Calculated properties

With OFR2, we obtain for a (001) slab of Te (No. 221) (thickness t = 9.5 Å) a surface energy per unit area of 0.2 J m⁻².
Calculations on Nb₃VMo₂Si₄ (No. 38) with PET-MAD-S 1.6 (machine-learned potential) yield a polycrystalline shear modulus in the Voigt-Reuss-Hill approximation of 99.69 GPa, a Young's modulus (Voigt–Reuss–Hill average) of 252.2 GPa, a highest Γ-point phonon frequency of the simulation cell of 444.6 1/cm, an E_mix (ref. Nb₂MoSi₂ and V₂MoSi₂, both P4/mbm) of 9.251 meV/atom, a ν_VRH of 0.265 and a longitudinal wave speed cL in a polycrystal of 6.646 km s⁻¹.
Calculations on a (010) slab of GaAlAsSb (No. 8) (thickness t = 10.6 Å) with r²SCAN+D3(BJ) yield a surface energy per unit area of 0.6 J m⁻².
Calculations on F substituting for N (6-fold site) in W2N3 (P63/mmc) (4.17% F) with MS-PBEl yield a density of states N(E) averaged over approximately EF ± 0.4 eV of 0.355 states/eV per atom.